DFT results

hexagonal antiperovskite Ba3NNa | r2SCAN+rVV10 | energy of formation -0.4 eV/atom
aluminium sulphide (Al2S3) in I4_1/amd, tetragonal, manganese-for-aluminum substitution, 8e (0, 0.25, 0.2), under optimal growth conditions for forming this defect | r2SCAN with HSE06 band edges (remark: further charges may be stable) | formation energy with Fermi level in mid gap 0.05 eV